| Crystal | Case | Theory | Remark | (+2/+1) charge transition level above the VBM of monoclinic HfO₂ [eV] |
|---|---|---|---|---|
| Ge on Hf's site near the interface of monoclinic HfO2(001) on amorphous SiO2 | 0.5 Å into the monoclinic HfO2 from interface 2, at a site bonded to 7 O | HISS | one site in one model; a metastable level in HSE06; includes a wider rearrangement of the stack; involves a charge at which the stack's own anions bond to each other; the same calculation in HSE06 missed its lab check | 2.37 |